DFT results

| Crystal | System | Theory | Remark | Initial-state O 1s binding-energy shift (relative to its element's mean in the defect-free film) [eV] | Initial-state O 1s binding-energy shift (relative to the same atom without the defect) [eV] |
|---|---|---|---|---|---|
| amorphous phase of In-Ga-Zn-O with 2:1:2 cation stoichiometry | O atom (bonded to 3 In and 1 Zn; 3.86 Å from the defect) at interstitial H (charge -1; as H on metal; nearest metals Zn at 1.6 Å, Ga at 2.9 Å, In at 3.0 Å, Zn at 3.0 Å and In at 3.5 Å) | r2SCAN meta-GGA | not checked against measurements; a learned potential made the glass; usually not the lowest form at this charge; without the cell's charged background, about 0.2 eV higher per unit of positive charge; with the core hole its sign may differ | 0.17 | -0.26 |
| amorphous Ga-Zn oxide (Ga:Zn = 5:1) | O atom (bonded to 2 Ga and 1 Zn; 3.32 Å from the defect) at an O vacancy (charge +2; the missing O was bonded to 3 Ga and 1 Zn; nearest metals Ga at 1.9 Å, Ga at 2.3 Å, Zn at 2.5 Å, Ga at 2.8 Å and Ga at 3.0 Å) | r2SCAN meta-GGA | not checked against measurements; a learned potential made the glass; includes a lasting rearrangement of the glass; without the cell's charged background, about 0.2 eV higher per unit of positive charge; with the core hole its sign may differ | 0.20 | 0.06 |
| amorphous In-Ga-Zn oxide (In:Ga:Zn = 3:2:1) | O atom (bonded to 1 In and 3 Ga; to 1 In and 2 Ga without the defect; 3.23 Å from the defect) at an O vacancy holding two H (charge +2; as one H on metal and a hydroxyl; the missing O was bonded to 2 In and 2 Ga; nearest metals Ga at 1.7 Å, In at 2.3 Å, In at 2.4 Å, Ga at 2.6 Å and In at 3.5 Å) | r2SCAN meta-GGA | not checked against measurements; a learned potential made the glass; without the cell's charged background, about 0.2 eV higher per unit of positive charge; with the core hole its sign may differ | 0.93 | 0.86 |
| amorphous indium-gallium oxide (1:2 In:Ga) | O atom (neighbours Ga at 1.89 Å (which has 4 O), Ga at 1.91 Å (4 O), Ga at 1.92 Å (4 O); 1.83 Å from the defect) at an O vacancy holding one H (charge +1; as H on metal; the missing O was bonded to 1 In and 3 Ga; nearest metals Ga at 1.9 Å, Ga at 1.9 Å, Ga at 2.2 Å, In at 2.3 Å and Ga at 3.4 Å) | r2SCAN meta-GGA | not checked against measurements; a learned potential made the glass; without the cell's charged background, about 0.2 eV higher per unit of positive charge; with the core hole its sign may differ | 0.96 | 1.07 |
| amorphous In-Ga oxide (In:Ga = 1:1) | O atom (bonded to 3 In and 1 Ga; 3.98 Å from the defect) at interstitial H (charge +1; as a hydroxyl; nearest metals In at 2.7 Å, In at 2.7 Å, In at 2.8 Å, Ga at 3.0 Å and Ga at 3.4 Å) | r2SCAN meta-GGA | not checked against measurements; a learned potential made the glass; without the cell's charged background, about 0.2 eV higher per unit of positive charge; with the core hole its sign may differ | 0.44 | 0.07 |
| amorphous In-Ga-Zn oxide (In:Ga:Zn = 4:1:1) | O atom (bonded to 1 In and 2 Ga; 2.62 Å from the defect) at an O vacancy with one H 3.7 Å away (charge -1; as H on metal; the missing O was bonded to 4 In; the metals nearest to the vacant site are Ga at 1.7 Å, In at 1.7 Å, In at 1.8 Å, In at 3.2 Å and Zn at 3.6 Å) | r2SCAN meta-GGA | not checked against measurements; a learned potential made the glass; it may ionize in a larger cell; metals trap two of the electrons, and in HSE06 such forms are almost never as stable as charge +1; without the cell's charged background, about 0.2 eV higher per unit of positive charge; with the core hole its sign may differ | -0.28 | 0.05 |
| amorphous phase of In-Ga-Zn-O with 2:3:1 cation stoichiometry | O atom (bonded to 2 In and 1 Ga; 3.50 Å from the defect) at interstitial H (charge +1; as a hydroxyl; nearest metals Ga at 2.6 Å, Ga at 2.6 Å, In at 2.7 Å, Zn at 2.8 Å and Ga at 2.8 Å) | r2SCAN meta-GGA | not checked against measurements; a learned potential made the glass; includes a lasting rearrangement of the glass; without the cell's charged background, about 0.2 eV higher per unit of positive charge; with the core hole its sign may differ | -0.42 | 0.02 |
| amorphous phase of In-Ga-Zn-O with 5:1:6 cation stoichiometry | O atom (bonded to 4 Zn; 2.85 Å from the defect) at two interstitial H from a split H2 (charge 0; as one H on metal and a hydroxyl; the metals nearest to either H are Zn at 1.7 Å, Zn at 1.8 Å, In at 2.7 Å, Zn at 2.7 Å and Zn at 2.7 Å) | r2SCAN meta-GGA | not checked against measurements; a learned potential made the glass; with the core hole its sign may differ | 0.34 | -0.23 |
| amorphous indium-zinc oxide (5:1 In:Zn) | O atom (bonded to 3 In and 1 Zn; 3.14 Å from the defect) at an O vacancy (charge 0; the missing O was bonded to 3 In; nearest metals In at 1.7 Å, In at 1.8 Å, In at 2.1 Å, In at 3.5 Å and In at 3.8 Å) | r2SCAN meta-GGA | not checked against measurements; a learned potential made the glass; it may ionize in a larger cell; with the core hole its sign may differ | 0.17 | 0.16 |
| amorphous In-Ga oxide (In:Ga = 1:5) | O atom (bonded to 3 Ga; 3.65 Å from the defect) at interstitial H (charge +1; as a hydroxyl; nearest metals Ga at 2.4 Å, Ga at 2.5 Å, In at 2.5 Å, Ga at 2.7 Å and Ga at 3.3 Å) | r2SCAN meta-GGA | not checked against measurements; a learned potential made the glass; without the cell's charged background, about 0.2 eV higher per unit of positive charge; with the core hole its sign may differ | 0.33 | 0.00 |
| amorphous indium-zinc oxide (1:3 In:Zn) | O atom (bonded to 1 In and 3 Zn; 3.54 Å from the defect) at an O vacancy holding two H (charge 0; as two H on metals; the missing O was bonded to 1 In and 3 Zn; nearest metals In at 2.0 Å, Zn at 2.1 Å, Zn at 2.1 Å, Zn at 2.3 Å and In at 3.3 Å) | r2SCAN meta-GGA | not checked against measurements; a learned potential made the glass; with the core hole its sign may differ | -0.11 | 0.07 |
| amorphous indium-gallium oxide (2:1 In:Ga) | O atom (bonded to 3 In; 3.10 Å from the defect) at an O vacancy holding one H (charge +1; as H on metal; the missing O was bonded to 1 In and 2 Ga; nearest metals Ga at 1.9 Å, Ga at 2.5 Å, In at 2.6 Å, In at 2.9 Å and Ga at 3.6 Å) | r2SCAN meta-GGA | not checked against measurements; a learned potential made the glass; without the cell's charged background, about 0.2 eV higher per unit of positive charge; with the core hole its sign may differ | 0.21 | 0.01 |